Calculated properties

Crystal	Functional	Remark	ΔE_seg (reference: most stable solute site in bulk Cu, negative = segregation favored) [eV]
O migration along the Σ5 (210)[001] symmetric tilt grain boundary in fcc Cu	RPBE	the same calculation in r2SCAN missed its lab check	-0.99